Simulation summary

orthorhombic Mo3WCr2Pd2N2 (Fmmm, no. 69) | r²SCAN (remark: doubtful) | density of electronic states g(E) within roughly 0.4 eV on either side of the Fermi level 0.791 states/eV per atom | electron spin polarization in an energy window around EF 9.68 % | highest spin moment of any atom 2.572 μB | energy of mixing ΔE_mix (reference states: Mo2CrPdN and W2CrPdN, both in space group P4/mmm) -16.74 meV per atom
tetragonal Mg2HfPd9 (P4/mmm, no. 123), neutral Pd vacancy defect (Vac_Pd) (site 2 of 4), 48-atom cell | BEEF-vdW | density of electronic states g(E) within roughly 0.4 eV on either side of the Fermi level 0.739 states/eV per atom
Sc2SbSe (P-6m2), Bi substituting for Sb, 1 in 12 | HSE06 | density of electronic states g(E) within roughly 0.4 eV on either side of the Fermi level 0.365 states/eV per atom
HfTiNb6 (Cmmm), W substituting for Nb (next to 2 Hf, 10 Nb and 2 Ti), 1 in 24 | HSE06 | density of electronic states g(E) within roughly 0.4 eV on either side of the Fermi level 1.197 states/eV per atom
hexagonal Ti3GaN2 (P63/mmc, no. 194), neutral interstitial B atom (B_i), 48-atom cell | HSEsol | density of electronic states g(E) within roughly 0.4 eV on either side of the Fermi level 0.332 states/eV per atom
tetragonal CrTi2ZrN4 (P4/mmm, no. 123) | HSE06 | density of electronic states g(E) within roughly 0.4 eV on either side of the Fermi level 0.314 states/eV per atom | electron spin polarization in an energy window around EF 7.92 % | highest spin moment of any atom 2.897 μB
cubic Zr6AuSn (Pm-3, no. 200), substitutional Sb impurity at the Sn site (Sb_Sn), 1 in 4 | optB88-vdW | density of electronic states g(E) within roughly 0.4 eV on either side of the Fermi level 0.892 states/eV per atom
monoclinic Rh2Ni5Al7 (P2/m, no. 10), neutral Rh-on-Al antisite (Rh_Al) (site 4 of 4), 28-atom cell | r²SCAN | density of electronic states g(E) within roughly 0.4 eV on either side of the Fermi level 0.499 states/eV per atom
monoclinic HfTiVS4Te2 (Cm, no. 8) | r2SCAN+D3(BJ) | density of electronic states g(E) within roughly 0.4 eV on either side of the Fermi level 0.333 states/eV per atom | electron spin polarization in an energy window around EF 45.52 % | highest spin moment of any atom 1.711 μB | energy of mixing ΔE_mix (reference states: Hf2VS4Te2 and Ti2VS4Te2, both in space group C2/m) 4.958 meV per atom
SrCa2Au (P4mm), neutral Au-on-Ca antisite (next to 4 Au, 8 Ca and 1 Sr), 32-atom cell | HSE06 | density of electronic states g(E) within roughly 0.4 eV on either side of the Fermi level 0.707 states/eV per atom
orthorhombic ZrTiTa2Si8 (Amm2, no. 38), neutral interstitial H atom (H_i), 36-atom cell | SCAN+rVV10 | density of electronic states g(E) within roughly 0.4 eV on either side of the Fermi level 0.394 states/eV per atom
rhombohedral Sb3Se2 (R-3m, no. 166) | rVV10 | density of electronic states g(E) within roughly 0.4 eV on either side of the Fermi level 0.546 states/eV per atom
Chevrel-phase YMo6S8, neutral native Y interstitial (Y_i), 30-atom cell | PBEsol (remark: doubtful: the average over energy may be far from the value at the Fermi level itself, and can even change the other way) | density of electronic states g(E) within roughly 0.4 eV on either side of the Fermi level 0.208 states/eV per atom
hexagonal YScPt4Al2 (P-6m2, no. 187), neutral Al-on-Y antisite (Al_Y), 32-atom cell | HSE03 | density of electronic states g(E) within roughly 0.4 eV on either side of the Fermi level 0.396 states/eV per atom
monoclinic Ni2Au2In (C2/c, no. 15), substitutional Sn impurity at the In site (Sn_In), 1 in 6 | WC | density of electronic states g(E) within roughly 0.4 eV on either side of the Fermi level 0.666 states/eV per atom
tetragonal Zr4WZn3 (P4/mmm, no. 123) | r2SCAN+rVV10 | density of electronic states g(E) within roughly 0.4 eV on either side of the Fermi level 0.668 states/eV per atom